Calculations on gaseous ZnI (name: zinc monoiodide) with ωB97X-D3(BJ) yield a Zn-I distance of 2.481 Å.
With ωB97X-D3(BJ), we obtain for the gas-phase ligand-exchange reaction ZnCl2 + AlI3 → ZnClI + AlClI2 a Zn-I distance (new bond in the first product) of 2.39 Å, a Zn-I Mayer bond order (new bond in the first product) of 1.20 and a Hirshfeld charge on the Zn in the first product of 0.49 e.